Q: What does PBEsol give for the band of the Si-O stretch of OH bonded to In and Si (one mode per cell) at the reacting site after the step O-H* + InMe3 → O-InMe2* + CH4 on α-cristobalite SiO2(101) with 4.9 single silanols per nm² (1.6 nm² cell) (remark: not checked against measurements; the product may have lower forms; rough, from few k-points)?
A: The absolute IR intensity A per cell (E ∥ surface, both directions summed) is 190 km/mol.

Task: estimate the HSE06 result for Al-site Hg in α-Al$_2$O$_3$ [R$\bar{3}$c, #167] (charge +1, spin 1, about C3 symmetry, nucleus: Hg with 6 O at 2.06 to 2.17 Å, part of the defect and with the most spin) (remark: the isotropic part lacks core polarization).
Answer: isotropic ¹⁹⁹Hg hyperfine coupling a -1538 MHz and anisotropic ¹⁹⁹Hg hyperfine constant b (A∥ = a + 2b) -11.4 MHz